Compound  Symmetry  Method  Remark  Magnetic moment per atom [μB per atom]
Be71 Cd1  #189  r2SCAN  -  0.00
Pt2 Sb1 Sn1  #51  r2SCAN  -  0.00
Ba2 Mo3 P4 Ta1  #132  PBE  -  0.00
Heusler Au$_2$ZrIn  -  r2SCAN+rVV10  -  0.00
BaCa2Pt3  Cmcm  r2SCAN+rVV10  -  0.00
RbBaNiF7  Cc  r2SCAN+U  -  0.00
La1 Rb1 S2  #166  r2SCAN  -  0.00
F4 Tl2 Zn1  #12  r2SCAN  -  0.00
Au1 Ga1 Pd1 Zn1  #129  r2SCAN  -  0.00
Ba4 Pb4 Y3  #111  PBE  -  0.08
K1 La1 Ru1 Si1  #129  r2SCAN+rVV10  -  0.00
Cu1 Hf2 Sb3  #115  r2SCAN+rVV10  -  0.00
B-V$_2$O$_5$  #15  r2SCAN+rVV10  -  0.00
Ag1 Cd4  #164  r2SCAN+rVV10  -  0.00
Co1 Sn1 Th1  #62  PBEsol  -  0.00
K3W2Co4As6  C2/m  r2SCAN  -  0.00
B4 Hf1 Mg2  #166  r2SCAN  -  0.00
NbRuBi  I4mm  r2SCAN+rVV10  the magnetic order is undecided  0.10
Co1 P1 Th1  #109  r2SCAN  -  0.00
Ga3 Nb5  #140  PBEsol  -  0.00
Li1 O4 V1 Zn1  #33  r2SCAN  -  0.00
Bi1 Cl6 Tl1  #5  vdW-DF3-opt2  -  0.00
Ba1 Ca1 Ni2 Si2  #26  r2SCAN  -  0.00
Ac2 B4 Rh5  #69  r2SCAN  -  0.00